Calculated properties

| compound | functional | result |
|---|---|---|
| Sn(100) bonded to orthorhombic perovskite-type CaSnO3(001) | r2SCAN+rVV10 with HSE06 band edges | electron barrier 0.74 eV |
| MoTeSe/ZrS2 heterobilayer | HSE06 with r2SCAN's spin-orbit shift | calculated lower sheet's gap 1.981 eV; calculated upper sheet's gap 1.592 eV |